When Ca on Al's site next to interstitial H in wurtzite AlN (space group P63mc) (charge -1, spin 1/2, about Cs symmetry, nucleus: N with 4 Al at 1.88 to 1.92 Å, 2.16 Å from the atom with the most spin) is calculated with DFT-HSE06 (remark: this charge is never the stable one), the principal ¹⁴N hyperfine value (smallest in size) is 7.13 MHz, the principal ¹⁴N hyperfine value (middle in size) is 7.16 MHz, the principal ¹⁴N hyperfine value (largest in size) is 15.4 MHz and the core-polarization part of the isotropic ¹⁴N hyperfine coupling is -2.38 MHz. We ran PBE0-D3(BJ) on r2SCAN+rVV10 geometries on one HCl molecule in amorphous TiSi2O6 (at one cell's lowest site, centred 2.96 Å from the nearest atom of the undisturbed glass, closest contact H to O 2.02 Å) (remark: not checked against measurements; a learned potential made the glass; for the intact gas, which may also react with the glass) and found that its solution energy (from the free gas, negative if bound) is -0.47 eV. When a 4-atom Ni cluster on CH3-terminated Si(111), with one CH3 per top-layer Si atom (lowest-energy 2D structure, lying flat) is calculated with r2SCAN+rVV10 (remark: an atom lies within the surface; the lowest form lies wholly beneath the top layer; the flat form isn't level), the shortest distance to a surface Si atom is 2.25 Å, the net Bader charge on the cluster is -1.40 e and the adhesion energy against the free cluster frozen in this shape (positive if bound) is 13.03 eV. When the reaction Te-O + H2O → Te-OH + H-O of one molecule with one Te-O bond in TeO2 with an amorphous structure (site selected as typical, Te–O distance 1.86 Å, first shell of 4 O for the attacked Te and 2 Te for the leaving O, Te–O–Te = 156°) is calculated with r2SCAN+rVV10 (remark: a learned potential made the glass), the zero-point correction to the energy of the molecule beside the bond before it reacts (relative to the free gas and the empty glass) is 0.11 eV and the zero-point correction to the reaction energy (from the free gas and the empty glass) is 0.12 eV. We ran HSE06 on r2SCAN geometries on Mo_Ga-doped α-Ga2O3 (R-3c) at 3.12% Ga-site occupancy (1.3×10^21 cm^-3) (neutral dopants in a periodic supercell, undoped r2SCAN lattice parameters, without SOC) (remark: not checked against measurements) and found that its magnetic moment per dopant is 3 μB, its magnetic moment on Mo is 2.52 μB and its magnetic moment on Mo's neighbors is 0.10 μB. When a surface Ta atom (bonded to 5 N, and to Cl of the adsorbate; 0.6 Å below the adsorbate-free surface's top heavy atom; one of 3 alike) beside reacted InCl3 (split into Cl2In (on Ta) and Cl (on Ta)) on bare cubic TaN(100), distorted (coverage 0.65 per nm²) is calculated with PBEsol ΔSCF on r2SCAN+rVV10 geometries (remark: its lab check passed, but had no case like this; the thin slab distorts; the surface is metastable, as it has a lower form; the slab is probably too thin, so it may be 0.4 eV off; other products may be lower), the core-level Ta 4f7/2 binding-energy shift (relative to the substrate's own line) is 0.00 eV. We ran DFT-r2SCAN on an extra Mn atom in organosilicate glass (SiCOH) with one methyl group to each Si (mean over cells' lowest sites) (remark: not checked against measurements; the glass is a bond-switching model) and found that its transition level above valence band (+2/+1) is 2.45 eV and its transition level above valence band (+1/0) is 2.82 eV. When vacancy-assisted Ga migration in hexagonal Ti2AlC (space group P63/mmc, #194) (substituting for Al, as a complex with a vacant Al site) is calculated with PBEsol on r2SCAN geometries (remark: not checked against measurements), the solute-vacancy binding energy (positive if they attract) is 0.06 eV. We ran r2SCAN+rVV10 on rescaled rev-vdW-DF2 geometries on diffusion of subsurface P toward the Si-terminated tetragonal WSi2(112) surface (initial state: most stable subsurface site down to 2.15 Å, final state: most stable surface site, 1.2 P atoms nm⁻²) (remark: not checked against measurements; a host atom moved far off its site; metastable, as a structure with a displaced host atom lies over 1 eV lower; the saddle leads to a state with a displaced host atom; not the effective barrier, as the route passes a lower minimum that would trap the atom) and found that its energy of the saddle point relative to the starting site (without zero-point energy) is 0.18 eV. We ran RPBE on r2SCAN geometries on cadmium impurity atoms dissolved in hexagonal Ti5Si3 (pentatitanium trisilicide) (space group P63/mcm, #193) (rich limits from the elemental reference phases or the onset of spontaneous vacancy formation, neglecting secondary compound phases) (remark: the same calculation in r2SCAN missed its lab check; this route is in doubt) and found that its equilibrium activation energy of diffusion by Ti vacancies, from its most stable site (Ti-rich) is 5.94 eV and its equilibrium activation energy of diffusion by Ti vacancies, from its most stable site (Si-rich) is 3.77 eV. We ran PBE0-D3(BJ)/SMD//B3LYP-D4 on the aqueous cleavage of the Ge-Ge bond of Ge(OGeH3)2(GeH3)-GeH3 (a cluster model of germanium under its native oxide) by HF (microsolvated by 3 extra waters, 1 mol/L etchant, associative route) (remark: this method missed its lab check; rough, as its top isn't a saddle; ωB97M-V's barriers for Ge and SiGe are far above those from measured etch rates) and found that its Gibbs energy barrier at 25 °C (largest rise from the reactants or any minimum reached first) is 127.1 kJ/mol and its log10 of the Eyring rate per bond in s⁻¹ (25 °C, 1 mol/L of etchant) is -9.5. When As on Ga's site next to Ga on As's site in zinc-blende GaAs (space group F-43m) (charge -1, spin 1/2, about C3v symmetry, nucleus: Ga with 3 Ga at 2.39 Å and 1 As at 2.49 Å, part of the defect, 4.03 Å from the atom with the most spin) is calculated with r2SCAN on HSE06 geometries (remark: this charge is never the stable one), the net spin on the atom (in its Voronoi cell) is 0.033 electrons. When a Li–Ca defect pair (Li_{Ga}–Ca_{Ga}) in beta-gallium(III) oxide (space group C2/m, #12) (lowest-energy structure taken separately for each charge) is calculated with DFT-r2SCAN (remark: the supercell may bias an open shell's anisotropy; not checked against measurements), the slope of the formation energy with tensile biaxial strain in the (001) plane (charge -2, Fermi level at the valence band top) is -267 meV/% and the slope of the formation energy with tensile strain under uniaxial stress along [100] (charge -2, Fermi level at the valence band top) is -64 meV/%. We ran BEEF-vdW on rev-vdW-DF2 geometries on an ordered monolayer of the alkene C12H7F17 (Ge-H* + R-CH=CH2 → Ge-CH2CH2R*, R = 1H,1H,2H,2H-perfluorodecyl) on Ge(111) with a full monolayer of atomic H in atop positions (molecular coverage 2.89 nm⁻², 2 per periodic cell) (remark: this kind of calculation missed its lab check; such changes were mostly too negative) and found that its change in work function on coating (the step in the vacuum level, with no band bending) is 0.58 eV. We ran DFT-HSE06 on an O vacancy with added 2 H near the interface of amorphous SiO2 on amorphous InGaZnO4 (2.2 Å into the amorphous InGaZnO4 from interface 2) (remark: one site in one model; the defect moves or rebonds away from this site; an unsure charge correction; a lower structure may be missing; the passivant doesn't stay bonded at the defect; a nearby site is lower; a lower state of another sort isn't counted; includes a wider rearrangement of the stack; not checked against measurements) and found that its binding energy (positive if bound) relative to 2 separate atoms of interstitial H 6.0 Å into the amorphous InGaZnO4 (Fermi level at the VBM of amorphous InGaZnO4) is -0.38 eV, its binding energy (positive if bound) relative to 2 separate atoms of interstitial H 6.0 Å into the amorphous InGaZnO4 (Fermi level at mid-gap of amorphous InGaZnO4) is -0.38 eV and its binding energy (positive if bound) relative to 2 separate atoms of interstitial H 6.0 Å into the amorphous InGaZnO4 (Fermi level at the CBM of amorphous InGaZnO4) is -0.38 eV. We ran RPBE on r2SCAN+rVV10 geometries on 1T-HfS2 monolayer, free-standing, with one top-side S point vacancy and one Zr atom (remark: the same calculation in r2SCAN+rVV10 missed its lab check; a site away from the opening is lower) and found that its binding energy (at its deepest site, against the free atom, positive if bound) is 5.00 eV and its energy relative to an adatom on the pristine sheet (at its deepest site) is -0.38 eV.